First-principles data

Crystal, Space group, Functional, Rms displacement along one axis at 298 K (La) [Å], Rms displacement along one axis at 298 K (Cr) [Å], Rms displacement along one axis at 298 K (As) [Å], Rms displacement along one axis at 298 K (O) [Å]
LaCrAsO, P4/nmm, r²SCAN, 0.074, 0.097, 0.095, 0.084